formation of dissolved [Zn(HPO<sub>4</sub>)(H<sub>2</sub>O)<sub>5</sub>] from [Zn(H<sub>2</sub>O)<sub>6</sub>]²⁺ and HPO<sub>4</sub>²⁻ in water with release of H<sub>2</sub>O, ligand, in any protonation state: phosphate
functional: ωB97M-V/C-PCM//B3LYP-D4 with no outer waters
remark: the same calculation in ωB97M-V/SMD missed its lab check
base-10 logarithm of the binding constant K at 25 °C: 21.1

gas-phase dissociation TiF4(PH3)⁺ (in loosely held pieces) → TiF4 + PH3⁺
functional: ωB97M-V//ωB97X-D3(BJ)
remark: not checked against measurements
fragmentation energy at 0 K: 0.36 eV

neutral Cl atom interacting with a neutral Ar atom in vacuum, lowest-energy spin-unrestricted solution found
functional: scalar-relativistic r²SCAN
net number of unpaired electrons at 1.6 Å: 1
net number of unpaired electrons at 1.8 Å: 1
net number of unpaired electrons at 2 Å: 1
net number of unpaired electrons at 2.2 Å: 1
net number of unpaired electrons at 2.4 Å: 1
net number of unpaired electrons at 2.6 Å: 1

amorphous multicomponent oxide with In, Ga and Zn cations in a mole ratio of 1:2:1, In atom (bonded to 6 O; 2.68 Å from the defect) at interstitial H (charge +1; as a hydroxyl; nearest metals Ga at 2.4 Å, In at 2.6 Å, In at 2.7 Å, In at 2.9 Å and In at 3.0 Å)
functional: HSE06 on r²SCAN geometries
remark: such values missed their lab check, which had only other elements; a learned potential made the glass
¹¹⁵In C_Q: -139 MHz

H-transfer step from adsorbed CCHCCHO to the Ru(10-15) surface, CCHCCHO* → CCHCCO* + H*
functional: RPBE//rev-vdW-DF2
remark: not checked against measurements
reaction energy at infinite separation of the adsorbed species: 0.10 eV

Si(111) with a full layer of Cl, one on each top Si atom, etch step (*Si)2SiCl2 + HCl(g) → (*Si)SiCl3 + *SiH (HCl breaking the Si-Si back bond; once the site has reacted with 1 HCl), surface unit cell of 1.15 nm²
functional: ωB97M-V//r²SCAN+rVV10
remark: not checked against measurements; includes the strain of a crowded layer
reactant adsorption energy before reaction (negative means binding): -0.15 eV
reaction energy from the separated reactants to the product: -0.01 eV

gaseous Sn(OMe)4⁺, doublet, cation of: tetramethoxotin
functional: ωB97X-D3(BJ)
shortest center-to-ligand Sn-O distance: 1.900 Å
longest centre–ligand distance r<sub>max</sub>(Sn–O): 2.190 Å
minimum O-Sn-O angle: 95 degrees
largest O–Sn–O bond angle: 120 degrees

a-InGaZnO<sub>4</sub> (cooling rate 3 K/ps), O atom (bonded to 1 In and 2 Ga; to 1 In, 2 Ga and 1 Zn without the defect; 2.57 Å from the defect) at an O vacancy holding one H (charge -1; as H on metal; the missing O was bonded to 2 Ga and 2 Zn; nearest metals Zn at 1.3 Å, Zn at 1.6 Å, Ga at 2.3 Å, In at 2.8 Å and Ga at 3.2 Å)
functional: DFT-r2SCAN
remark: such values missed their lab check; a learned potential made the glass; it may ionize in a larger cell; metals trap two of the electrons, and in HSE06 such forms are almost never as stable as charge +1; the sign means little, as η is near 1
¹⁷O QCC (C_Q): -3.97 MHz
electric field gradient asymmetry parameter: 0.94

a free-standing (111) film of 5 cation layers cut from polar orthorhombic (Pca21) Hf0.5Zr0.5O2, polar axis c, Hf and Zr in alternate planes, with 4 HF taken up on each face per 45 Å² cell
functional: r²SCAN+rVV10
remark: not checked against measurements
mean bond length of F bound to 1 cation (at the polarization's negative face): 1.96 Å
mean Bader charge of F bound to 1 cation (at the polarization's negative face): -0.73 e
avg. F bond length (F CN = 2, negative polar face): 2.12 Å
mean net atomic charge from Bader analysis for fluorine bonded to 2 cations on the face at the negative end of the polarisation: -0.76 e
avg. O bond length (O CN = 3, negative polar face): 2.10 Å
mean net atomic charge from Bader analysis for oxygen bonded to 3 cations on the face at the negative end of the polarisation: -1.31 e

MgO [Fm-3m], Li on Mg's site next to a vacancy of O, in its lowest form at each charge
functional: DFT-HSE06
remark: not checked against measurements
change in defect formation energy at -1.5% volumetric strain under hydrostatic deformation, charge state -1, Fermi level at the VBM: 34 meV
change in defect formation energy at +1.5% volumetric strain under hydrostatic deformation, charge state -1, Fermi level at the VBM: -42 meV
strain-induced change in formation energy of the defect in charge state -1 with the Fermi level at the valence band maximum, most favourable orientation, (001) biaxial strain of -2%: -26 meV
strain-induced change in formation energy of the defect in charge state -1 with the Fermi level at the valence band maximum, most favourable orientation, (001) biaxial strain of +2%: -138 meV
formation enthalpy change of the defect in charge state -1 with uniaxial loading along [110] to -1% strain, preferred orientation, Fermi energy at the valence-band edge: -20 meV
formation enthalpy change of the defect in charge state -1 with uniaxial loading along [110] to +1% strain, preferred orientation, Fermi energy at the valence-band edge: -66 meV

perovskite SrHfO<sub>3</sub> with 2 Al substituting for Hf and 1 O vacancy per 8 formula units, lowest arrangement found, stress-free, space group Amm2, pseudocubic axes a ≤ b ≤ c, single domain at 0 K and fixed strain
functional: DFT-PBEsol
remark: the same calculation in r2SCAN+rVV10 missed its lab check
smallest principal component of the static permittivity tensor: 21.6
second-largest principal static dielectric constant: 30.6
largest eigenvalue of the static dielectric tensor: 31.1

gaseous Ge(SiCl3)Cl3⁺, doublet, cation of: trichloro(trichlorosilyl)germane
functional: ωB97X-D3(BJ)
r(Ge-Si): 2.653 Å
center–ligand internuclear distance R(Ge–Cl): 2.079 Å
θ(Cl–Ge–Cl): 116 degrees
Cl-Ge-Si bond angle: 102 degrees

amorphous multicomponent oxide with In, Ga and Zn cations in a mole ratio of 4:1:1, O atom (bonded to 2 In and 1 Ga; to 3 In and 1 Ga without the defect; 3.19 Å from the defect) at interstitial H (charge -1; as H on metal; nearest metals In at 1.8 Å, In at 2.5 Å, In at 2.9 Å, Zn at 3.3 Å and Zn at 3.5 Å)
functional: HSE06 on r²SCAN geometries
remark: such values missed their lab check; a learned potential made the glass; usually not the lowest form at this charge; includes a lasting rearrangement of the glass
¹⁷O QCC (C_Q): 3.92 MHz

2H-tungsten disulfide, H in an interstitial position, 2H polytype, at the measured lattice, charge +1, D3h symmetry, local vibrational mode: the 2nd highest of 3
functional: DFT-r2SCAN
Δω<sub>harm</sub> (H→D at the defect): -201.9 cm-1
harmonic frequency ratio r = ω(H)/ω(D) for deuterium substitution of the defect's hydrogen: 1.372

interstitial H in a stack of amorphous HfO2 between W(110) electrodes with 6.2 more O per nm², 3.8 Å inside the electrode from interface 1, 8.8×10¹³ per cm²
functional: DFT-r2SCAN
remark: one site in one model
d<sub>min</sub> of the H atom (bond to W): 1.83 Å
q<sub>B</sub>(H), the net Bader charge: -0.58 e

the gas-phase dissociation SiFCl⁺ → SiCl⁺ + F
functional: ωB97M-V//ωB97X-D3(BJ)
remark: not checked against measurements
fragmentation energy at 0 K: 3.40 eV